First-principles data

formula	space group	system	functional	remark	E<sub>surf</sub> [J/m²]
Pb<sub>2</sub>SeTe(100) surface	Pmmn	13.3-Å-thick slab	PBEsol	doubtful	0.31